Computed values

Compound; System; Method; Remark; Isotropic hyperfine constant a(²⁹Si) [MHz]; Anisotropic ²⁹Si hyperfine constant b (A∥ = a + 2b) [MHz]
Si; complex of a gold substitutional and interstitial vanadium, charge +2, spin 1, about C2v symmetry, nucleus: Si with 4 Si at 2.35 to 2.36 Å, 4.8 Å from the atom with the most spin, mean of 2 alike; HSE06; the isotropic part lacks core polarization; -9.68; 0.99
3C-SiC; Si_{C}, 3C polytype, charge +1, spin 1/2, about Cs symmetry, nucleus: Si with 4 Si at 2.16 to 2.24 Å, part of the defect and with the most spin; HSE06; the isotropic part lacks core polarization; 0.22; -43.0